Computed values

CH2 on the Si-terminated C49-TiSi2(021) surface (a < c < b) by RPBE//rev-vdW-DF2 (remark: the same calculation in rev-vdW-DF2 missed its lab check) => E_f (vs. CH4(g), H2(g)) 1.00 eV
amorphous multicomponent oxide with In, Ga and Zn cations in a mole ratio of 2:1:1, In atom (bonded to 6 O at 2.14 to 2.26 Å) (the lower in coupling of 2 such), defect-free, quenched sample 3 by LAK on r2SCAN geometries (remark: such values missed their lab check, which had only other elements; a learned potential made the glass) => ¹¹⁵In nuclear quadrupole coupling constant (C_Q) -130 MHz
perovskite SrTiO3 with 1 Ba for Sr in 4 formula units, (001) film clamped to the lattice of SrVO3, space group Cmm2, pseudocubic axes a ≤ b, single domain at 0 K and fixed strain by DFT-LDA (remark: the same calculation in r2SCAN+rVV10 missed its lab check; for one orientation of the dopants; the cell is polar, so this may be a frozen ferroelectric's response; omits the quantum motion that keeps real SrTiO3 non-polar) => average static dielectric constant 65.9, out-of-plane static dielectric constant 43.7, zero-frequency relative permittivity along a 71.7, εb(0) 82.4, total (ionic + electronic) dielectric constant in the c direction 43.7
the gas-phase reaction Co(acac)2 + HF → CoF(acac) + Hacac, acac: acetylacetonato by ωB97M(2)//PBE0-D3(BJ) (remark: not checked against measurements) => heat of reaction at 298 K (ΔH, negative if exothermic) 87.0 kJ mol⁻¹
reaction CHNH* → CNH* + H* on Si-terminated ZrSi2(021) (axes c < a < b) by optB88-vdW//rev-vdW-DF2 (remark: not checked against measurements) => energy of reaction with all species adsorbed separately 0.30 eV
the aqueous cleavage of the Si-N bond of SiCl(OH)2-NHSiH3 (a cluster model of nitride with leftover Cl) by water (helped by H3PO4), 3 further explicit waters, etchant at 1 mol/L, associative path by ωB97M-V/C-PCM//B3LYP-D4 (remark: this method missed its lab check; the change with temperature is unreliable; ωB97M-V's Si-N barriers are far below those from measured etch rates) => common logarithm of the transition-state theory (TST) rate per bond per second in 1 molar etchant at 80 °C 3.9, common logarithm of the transition-state theory (TST) rate per bond per second in 1 molar etchant at 160 °C 3.5
bare Ru(0001), reaction RuO4 → RuO3* + O* at a full inhibitor layer of butyl(dimethylamino)dimethylsilane (bound by SiMe2(nBu)(NMe2) → SiC8H20N* + ½ H2; 1.9 per nm²), 1.57 nm² cell, gas at 10 Pa by transition-state theory on optB88-vdW//r2SCAN+rVV10 (remark: not checked against measurements; an unconfirmed saddle; the inhibitors move aside, over an unknown barrier; with estimated vibrations) => log10 of the reverse rate constant in s⁻¹ at 250 °C 9.6, log10 of the reactive sticking coefficient at 250 °C 0.0
Ru_2/α-cristobalite SiO2(101) with 4.9 single Si–OH groups per nm² by r2SCAN+rVV10 (remark: this method missed its lab check; reactions weren't searched for, so a lower one may exist) => energy of a surface-bond-breaking form relative to the ground-state intact form -0.93 eV